At the DFT (r2SCAN) level, Nb at the Cu Σ11 (113) symmetric tilt GB with [1-10] tilt axis (fcc) (0.85 nm² per solute atom) (remark: this method missed its lab check) shows a segregation energy at the most stable site, relative to a substitutional site in bulk Cu (negative = favorable segregation) of -0.31 eV.
At the DFT (r2SCAN) level, P at the Cu/TiN coincidence phase boundary with (111) planes facing each other and Ti-terminated TiN (substituting on the most compressed Cu site, one solute atom per 0.66 nm², matched at 4:3 surface cells, rotated by 30°, TiN strained by -2.4% and -2.4%) (remark: not checked against measurements; an idealized interface, with no sites tried inside the TiN) shows an E_seg relative to a substitutional site in bulk Cu (negative if bound) of -0.07 eV.